First-principles data

r2SCAN+rVV10 gives the etch step (*N)2(*NH)Si(OCH3) + H2O(g) → (*N)2(*NH)Si(OH) + CH3OH(g) (H2O replacing OCH3) on β-Si3N4(0001) with 6.0 NH2 and 6.0 NH per nm² (1.50 nm² cell) a highest occupied level of the slab (before the step, relative to vacuum) of -4.30 eV, a lowest unoccupied level of the slab (before the step, relative to vacuum) of -0.53 eV and a change in the cell's outward dipole (at the transition state, from the surface before the step) of -0.02 e Å.
r2SCAN with semicore states predicts that an O atom (bonded to 1 In and 2 Ga at 1.86 to 2.17 Å) in amorphous In-Ga-Zn oxide (In:Ga:Zn = 1:4:1) (defect-free, quenched sample 3) (remark: such values missed their lab check; a learned potential made the glass; the sign means little, as η is near 1) has a quadrupole coupling C_Q of ¹⁷O of 2.50 MHz.
r2SCAN meta-GGA gives a Zn atom (bonded to 4 O; 3.71 Å from the defect) at an O vacancy (charge +2; the missing O was bonded to 1 In and 3 Zn; nearest metals Zn at 2.2 Å, Zn at 2.2 Å, In at 2.6 Å, Zn at 2.6 Å and Zn at 3.5 Å) in amorphous In-Zn-O with In:Zn = 1:3 (remark: such values missed their lab check; a learned potential made the glass) a quadrupole coupling C_Q of ⁶⁷Zn of 25.9 MHz and a field-gradient asymmetry η of 0.41.
DFT-LDA gives Dy-doped anatase TiO2 with 1 Dy on the Ti sublattice and 1 H at interstitial sites per 16 f.u. (lowest arrangement found, stress-free, space group P1, the ideal anatase cell's axes a ≤ b) (remark: not checked against measurements; functionals disagree on whether it's polar; the cell is polar, so this may be a frozen ferroelectric's response; includes local shifts around the defects) an ionic polarization from formal charges of 1.3 μC/cm².